DFT results

crystal & case & theory & remark & thermodynamic threshold (T = 0 K) [eV] \\
\hline
reaction SiHFClBr(g) + e⁻ → SiHFCl(g) + Br⁻(g) & - & ωB97M-V//ωB97X-D3(BJ) & not checked against measurements & 0.86 \\
gas-phase dissociative electron capture by Mo(CO)2(PH3) to give CO and the rearranged Mo(CO)(PH3)⁻ anion & - & PBE0-D3(BJ)//ωB97X-D3(BJ) & not checked against measurements & 0.53 \\
electron-impact fragmentation of TaCl4(OSiH3) gas into the cation TaCl3(OSiH3)⁺ and the atomic anion Cl⁻ & - & PBE0-D3(BJ)//ωB97X-D3(BJ) & not checked against measurements & 6.83 \\
gas-phase dissociative ionization e⁻ + Si(iPr)Cl3 → SiCl3⁺ + iPr + 2 e⁻ & - & PBE0-D3(BJ)//ωB97X-D3(BJ) & not checked against measurements & 11.49 \\
gas-phase electron-impact dissociative ionization e + CuCl(N2) → CuCl⁺ + N2 + 2e & - & B2GP-PLYP-D3(BJ)//ωB97X-D3(BJ) & not checked against measurements & 11.29 \\
the gas-phase dissociative ionization e⁻ + Ga(EtCp)Me → Ga(EtCp) + CH3⁺ + 2 e⁻ & - & ωB97M-V//ωB97X-D3(BJ) & not checked against measurements & 10.02 \\
gas-phase dissociative ionization e⁻ + SiMe(OH) → Si(OH) + CH3⁺ + 2 e⁻ & - & PBE0-D3(BJ)//ωB97X-D3(BJ) & not checked against measurements & 13.06 \\
gas-phase dissociative electron attachment e⁻ + Ta(allyl)Cl4 → TaCl4⁻ + allyl & - & B2GP-PLYP-D3(BJ)//ωB97X-D3(BJ) & not checked against measurements; a ground state's spin is unsure & 0.33 \\
the gas-phase dissociative ionization e⁻ + GeS2 → GeS⁺ + S + 2 e⁻ & - & PBE0-D3(BJ)//ωB97X-D3(BJ) & not checked against measurements & 12.66 \\
dissociative electron ionisation of isolated CF3CH2I to CF3CH2⁺ + I + 2e⁻ (cation rearranged) & parent molecule: 1,1,1-trifluoro-2-iodoethane & CCSD(T)//ωB97X-D3(BJ) & - & 11.32 \\
dissociative electron attachment to gas-phase TeO2F2 yielding TeO2F⁻ + F & - & ωB97M-V//ωB97X-D3(BJ) & not checked against measurements & -0.99 \\
the gas-phase dissociative ionization e⁻ + InMe(O2CH) → InMe + O2CH⁺ (rearranged) + 2 e⁻ & - & r2SCAN-D4//ωB97X-D3(BJ) & not checked against measurements & 10.75 \\